First-principles data

V on Si's site in dehydroxylated pyrophyllite (Al2Si4O11) (space group P-1) was studied in the study of a defect (r2SCAN+rVV10, against HSE06's band edges), where its mid-gap defect formation energy in the most favourable chemical-potential limit equals 1.02 eV.
monoclinic Cu2ZnGeTe2S2 (space group C2) was studied in DFT-HSE06, where its calculated E_gap equals 1.1 eV.
rhombohedral Li2ReBr6 (space group R-3) was studied in r2SCAN+rVV10, where its E_exfol equals 12.9 meV Å⁻².
a tetragonal MnNi4Zn3(101) slab (space group I4/mmm) (slab: large) was studied in DFT-r2SCAN, where its Ead of H using r²SCAN equals -0.72 eV, its Ead of S using r²SCAN equals -2.00 eV and its r2SCAN-calculated ΔΔE_ads(H − S) equals 1.29 eV.